According to rigid-ion Morse (force field), SrCaO2 (space group R-3m) (at 4 GPa) (remark: without LO-TO splitting) has a top optical phonon of 537 cm⁻¹.
According to PBEsol, ordered Ga₀.₅Al₀.₅N (space group #12) (on the lattice of ScAlN2) (remark: without LO-TO splitting) has a top optical phonon of 626 cm⁻¹.
At the PET-MAD-S 1.6 (machine-learned potential) level, Cu₂ZnTiSe₄ (space group #121) (remark: without LO-TO splitting) shows a top optical phonon of 306 cm⁻¹.
According to LDA, an isolated sheet of MoTe₂ (remark: without LO-TO splitting) has a top optical phonon of 299 cm⁻¹.
According to SevenNet-0 (machine-learned potential), Sb₂Os₂O₇ (space group #227) (remark: without LO-TO splitting) has a top optical phonon of 638 cm⁻¹.
At the PBE level, a sheet of VS2 (remark: without LO-TO splitting) shows a top optical phonon of 427 cm⁻¹.
According to SevenNet-0+D3(BJ) (machine-learned potential), ordered ScGa₀.₅Al₀.₅O₃ (space group #146) (remark: without LO-TO splitting) has a top optical phonon of 666 cm⁻¹.
At the LDA level, gamma-ZrH (space group #131) (at 6 GPa) (remark: without LO-TO splitting) shows a top optical phonon of 1453 cm⁻¹.